Simulation summary

At the r2SCAN level, Mg$_{16}$MnAl$_{12}$ intermetallic (space group Cm) shows an elastic stiffness constant C$_{44}$ of 40.1 GPa, an elastic stiffness constant C$_{55}$ of 26.4 GPa, an elastic stiffness constant C$_{66}$ of 23.6 GPa, an elastic stiffness constant C$_{15}$ of 0.1 GPa, an elastic stiffness constant C$_{25}$ of -0.3 GPa and an elastic stiffness constant C$_{35}$ of 1.9 GPa.

At the r2SCAN level, YCu6O8 (space group Fm-3m) shows an elastic stiffness constant C$_{11}$ of 196 GPa, an elastic stiffness constant C$_{12}$ of 118 GPa and an elastic stiffness constant C$_{44}$ of 50.1 GPa.